Calculated properties

compound & space group & functional & result \\
\hline
KZrSe$_2$ & P6$_3$/mmc & r2SCAN+rVV10 & density 4.79 g/cm³; energy above competing phases 10 meV/atom; cohesive energy 4.66 eV/atom; states at Fermi level 0.33 per eV per atom \\
Cs$_2$Ra$_2$SnTe & P2$_1$/m & r2SCAN & density 5.19 g/cm³; energy above competing phases 42 meV/atom; cohesive energy 2.53 eV/atom \\